At the HSE06 level, an O atom (bonded to 2 Si at 1.61 Å with an angle of 144°; 5.7 Å into the amorphous SiO2 from the interface) in a stack of SiO2-capped Si0.5Ge0.5(001) pseudomorphically strained to silicon (remark: one small model of the interface; the alloy is an ordered stand-in) shows a ground-state O partial charge from intrinsic atomic orbitals of -0.93 e.
At the HSE06 level, an added O atom (bonded to 1 H at 0.96 Å and 1 Si at 1.64 Å with an angle of 121°; 0.3 Å into the amorphous SiO2 from the Si/SiO2 interface at the channel's upper face) at a Si dangling bond (backed by two Si and one O) with added OH (charge 0; 0.2 Å into the amorphous SiO2 from the Si/SiO2 interface at the channel's upper face) in a stack of HfO2 on SiO2/Si(001) (remark: one small model of the interface) shows a ground-state O partial charge from intrinsic atomic orbitals of -0.82 e.
According to HSE06, an O atom (bonded to 3 Al at 1.72 to 1.89 Å; 3.7 Å from the defect's centre; 2.9 Å into the amorphous Al2O3 from the interface at the Ga face (0001) of GaN) at an O vacancy (charge 0; 2.7 Å into the amorphous Al2O3 from the interface at the Ga face (0001) of GaN) in a stack of Al2O3/GaN(0001) stack (remark: one small model of the interface; the glass has partly ordered) has a ground-state O partial charge from intrinsic atomic orbitals of -0.91 e.
At the HSE06 level, an O atom (bonded to 2 Si at 1.61 to 1.64 Å with an angle of 152°; 2.1 Å from the defect's centre; 0.9 Å into the amorphous SiO2 from the interface) at an O vacancy (charge 0; 0.3 Å into the Si from the interface) in a stack of SiO2/Si(001) (remark: one small model of the interface) shows a ground-state O partial charge from intrinsic atomic orbitals of -0.91 e.
According to HSE06, an O atom (bonded to 4 Hf at 2.10 to 2.32 Å; 3.6 Å into the amorphous HfO2 from the interface) in a stack of amorphous La2O3 on an amorphous HfO2 substrate (remark: one small model of the interface) has a ground-state O partial charge from intrinsic atomic orbitals of -0.79 e.
At the HSE06 level, an O atom (bonded to 2 Si at 1.61 Å with an angle of 142°; 4.1 Å from the defect's centre; 3.6 Å into the amorphous SiO2 from the interface) at a Si dangling bond (backed by three O) (charge 0; spin moment 1 μB; 4.3 Å into the amorphous SiO2 from the interface) in a stack of SiO2-capped Si0.75Ge0.25(110) pseudomorphically strained to silicon (remark: one small model of the interface) shows a ground-state O partial charge from intrinsic atomic orbitals of -0.91 e.
According to HSE06, an O atom (bonded to 3 Hf at 2.07 to 2.10 Å; 2.8 Å from the defect's centre; 3.2 Å into the monoclinic HfO2 from the interface) at an O vacancy with added 2 H (charge 0; 1.2 Å into the monoclinic HfO2 from the interface) in a stack of monoclinic HfO2(001) on amorphous SiO2 (remark: one small model of the interface) has a ground-state O partial charge from intrinsic atomic orbitals of -0.75 e.
At the HSE06 level, an O atom (bonded to 4 Hf at 2.05 to 2.63 Å; 1.7 Å into the amorphous HfO2 from the interface) in a stack of amorphous HfO2 on an amorphous InGaZn4O7 substrate (remark: one small model of the interface) shows a ground-state O partial charge from intrinsic atomic orbitals of -0.78 e.
According to HSE06, an O atom (bonded to 3 La at 2.29 to 2.63 Å; 2.4 Å into the amorphous La2O3 from the interface) in a stack of amorphous La2O3 on amorphous SiO2 (remark: one small model of the interface) has a ground-state O partial charge from intrinsic atomic orbitals of -0.80 e.
At the HSE06 level, an O atom (bonded to 2 Hf at 2.02 to 2.37 Å and 1 Zr at 2.05 Å; 4.2 Å from the defect's centre; 2.9 Å into the orthorhombic Hf0.5Zr0.5O2 from the interface) at interstitial H (charge -1; 4.1 Å into the orthorhombic Hf0.5Zr0.5O2 from the interface) in a stack of orthorhombic Hf0.5Zr0.5O2(100)/amorphous SiO2 stack (remark: one small model of the interface; the alloy is an ordered stand-in) shows a ground-state O partial charge from intrinsic atomic orbitals of -0.77 e.
At the HSE06 level, an O atom (bonded to 2 Si at 1.61 to 1.62 Å with an angle of 165°; 2.9 Å from the defect's centre; 2.5 Å into the amorphous SiO2 from the interface at the Si face (0001) of 4H-SiC) at a Si dangling bond (backed by three C) with added F (charge 0; 0.1 Å into the 4H-SiC from the interface at the Si face (0001) of 4H-SiC) in a stack of SiO2 on 4H-SiC(0001) and (000-1) (remark: one small model of the interface) shows a ground-state O partial charge from intrinsic atomic orbitals of -0.91 e.
At the HSE06 level, an O atom (bonded to 1 Zr at 2.08 Å and 2 Hf at 2.12 to 2.16 Å; 4.4 Å into the amorphous Hf0.5Zr0.5O2 from the SiO2/Hf0.5Zr0.5O2 interface nearest the channel's upper face) in a stack of Hf0.5Zr0.5O2 on SiO2/Si(001) (remark: one small model of the interface) shows a ground-state O partial charge from intrinsic atomic orbitals of -0.79 e.
According to HSE06, an O atom (bonded to 3 Al at 1.83 to 1.89 Å; 2.7 Å from the defect's centre; 1.3 Å into the amorphous Al2O3 from the interface) at Sn on Ga's site with added H (charge +2; 0.5 Å into the amorphous InGaZnO4 from the interface) in a stack of amorphous Al2O3 on an amorphous InGaZnO4 substrate (remark: one small model of the interface; includes a wider rearrangement of the stack; atoms move off their sites) has a ground-state O partial charge from intrinsic atomic orbitals of -0.90 e.
According to HSE06, an O atom (bonded to 4 Zr at 2.10 to 2.25 Å; 5.0 Å into the amorphous ZrO2 from the SiO2/ZrO2 interface nearest the channel's upper face) in a stack of ZrO2 on SiO2/Si(001) (remark: one small model of the interface) has a ground-state O partial charge from intrinsic atomic orbitals of -0.80 e.
At the HSE06 level, an O atom (bonded to 1 Ge at 1.85 Å and 2 Al at 1.89 to 1.90 Å; 1.3 Å into the amorphous Al2O3 from the interface) in a stack of Al2O3/Ge(001) (remark: one small model of the interface) shows a ground-state O partial charge from intrinsic atomic orbitals of -0.83 e.
At the HSE06 level, an O atom (bonded to 1 H at 0.96 Å and 3 Zr at 2.21 to 2.40 Å; bonded to the added H; 0.5 Å into the amorphous ZrO2 from the interface) at interstitial H (charge +1; at the interface) in a stack of amorphous ZrO2 on amorphous Al2O3 (remark: one small model of the interface) shows a ground-state O partial charge from intrinsic atomic orbitals of -0.74 e.
At the HSE06 on HSE06+D3(BJ) geometries level, an O atom (bonded to 3 Hf at 2.06 to 2.14 Å; 6.4 Å into the amorphous HfO2 from the interface) in a stack of a-HfO2 on monolayer WSe2 (remark: one small model of the interface) shows a ground-state O partial charge from intrinsic atomic orbitals of -0.78 e.
According to HSE06, an O atom (bonded to 3 Al at 1.73 to 1.96 Å; 5.4 Å into the amorphous Al2O3 from the interface) in a stack of amorphous Al2O3 on an amorphous InGaZn4O7 substrate (remark: one small model of the interface) has a ground-state O partial charge from intrinsic atomic orbitals of -0.89 e.
At the HSE06 level, an O atom (bonded to 3 Al at 1.76 to 1.95 Å; 2.6 Å from the defect's centre; 5.6 Å into the amorphous Al2O3 from the interface) at an O vacancy (charge 0; 4.5 Å into the amorphous Al2O3 from the interface) in a stack of Al2O3 on the cation-terminated (001) face of In0.5Ga0.5As (remark: one small model of the interface; the alloy is an ordered stand-in) shows a ground-state O partial charge from intrinsic atomic orbitals of -0.89 e.
According to HSE06, an O atom (bonded to 2 Si at 1.63 to 1.64 Å with an angle of 120°; 1.3 Å into the amorphous SiO2 from the interface) in a stack of amorphous Y2O3 on amorphous SiO2 (remark: one small model of the interface) has a ground-state O partial charge from intrinsic atomic orbitals of -0.91 e.
At the HSE06 level, an O atom (bonded to 2 Si at 1.59 to 1.61 Å with an angle of 134°; 5.6 Å into the amorphous SiO2 from the interface) in a stack of amorphous SiO2 on an amorphous InGaZnO4 substrate (remark: one small model of the interface) shows a ground-state O partial charge from intrinsic atomic orbitals of -0.93 e.
At the HSE06 level, an O atom (bonded to 1 Si at 1.60 Å and 1 Al at 1.72 Å with an angle of 161°; 2.2 Å into the amorphous SiO2 from the SiO2/Al2O3 interface nearest the channel's upper face) in a stack of Al2O3 on SiO2/Si(001) (remark: one small model of the interface) shows a ground-state O partial charge from intrinsic atomic orbitals of -0.94 e.
At the HSE06 level, an O atom (bonded to 2 Si at 1.63 to 1.65 Å with an angle of 146°; 0.3 Å into the amorphous SiO2 from the interface) in a stack of amorphous SiO2 on rutile SnO2(101) (remark: one small model of the interface) shows a ground-state O partial charge from intrinsic atomic orbitals of -0.93 e.
At the HSE06 level, an O atom (bonded to 1 Si at 1.56 Å and 1 Ga at 1.78 Å with an angle of 143°; 5.1 Å from the defect's centre; 1.7 Å into the amorphous SiO2 from the interface at the N face (000-1) of GaN) at interstitial H (charge -1; 3.7 Å into the amorphous SiO2 from the interface at the N face (000-1) of GaN) in a stack of SiO2 on the polar faces of GaN (remark: one small model of the interface) shows a ground-state O partial charge from intrinsic atomic orbitals of -0.88 e.
At the HSE06 level, an O atom (bonded to 1 Al at 1.71 Å and 1 In at 2.01 Å with an angle of 140°; 0.1 Å into the InAs from the interface) in a stack of overlayer of Al2O3 on (001)-oriented InAs terminated by indium atoms (remark: one small model of the interface) shows a ground-state O partial charge from intrinsic atomic orbitals of -0.91 e.
At the HSE06 level, an O atom (bonded to 1 H at 0.96 Å, 1 Zn at 2.14 Å and 2 Hf at 2.15 to 2.76 Å; bonded to the added H; 1.0 Å into the amorphous HfO2 from the interface) at interstitial H (charge +1; 0.2 Å into the amorphous HfO2 from the interface) in a stack of amorphous HfO2 on an amorphous In3GaZn2O8 substrate (remark: one small model of the interface) shows a ground-state O partial charge from intrinsic atomic orbitals of -0.88 e.
At the HSE06 level, an O atom (bonded to 1 Si at 1.64 Å and 2 Ga at 2.04 to 2.08 Å; 1.3 Å into the β-Ga2O3 from the interface) in a stack of amorphous SiO2 on β-Ga2O3(-201) (remark: one small model of the interface) shows a ground-state O partial charge from intrinsic atomic orbitals of -0.81 e.
At the HSE06 level, an O atom (bonded to 1 H at 0.98 Å, 2 Al at 1.86 to 1.97 Å and 1 Zr at 2.69 Å; bonded to the added H; 1.2 Å into the amorphous Al2O3 from the interface) at interstitial H (charge +1; 1.5 Å into the amorphous Al2O3 from the interface) in a stack of orthorhombic Hf0.5Zr0.5O2(100) on amorphous Al2O3 (remark: one small model of the interface; the alloy is an ordered stand-in) shows a ground-state O partial charge from intrinsic atomic orbitals of -0.76 e.
According to HSE06, an O atom (bonded to 3 Hf at 2.03 to 2.12 Å; 2.8 Å from the defect's centre; 5.8 Å into the amorphous HfO2 from the interface) at interstitial H (charge -1; 4.2 Å into the amorphous HfO2 from the interface) in a stack of amorphous HfO2 on amorphous Al2O3 (remark: one small model of the interface; includes a wider rearrangement of the stack) has a ground-state O partial charge from intrinsic atomic orbitals of -0.77 e.
According to HSE06, an O atom (bonded to 2 Ge at 1.75 to 1.76 Å with an angle of 131°; 5.4 Å into the amorphous GeO2 from the interface) in a stack of N-incorporated GeO2 on Ge(001) (remark: one small model of the interface) has a ground-state O partial charge from intrinsic atomic orbitals of -0.83 e.
According to HSE06, an O atom (bonded to 2 Ga at 1.86 to 1.95 Å and 1 Zn at 2.02 Å; 6.8 Å into the amorphous InGa3Zn2O8 from the interface) in a stack of amorphous HfO2 on an amorphous InGa3Zn2O8 substrate (remark: one small model of the interface) has a ground-state O partial charge from intrinsic atomic orbitals of -0.92 e.